Computed values

MgHgPb₂S₂Se₂ (P2/m, no. 10) was studied in HSE06 (remark: doubtful: the cell and its end members may not have kept one structure), where its alloy formation enthalpy from the P2/m parent compounds MgPbSSe and HgPbSSe equals 27.45 meV atom⁻¹.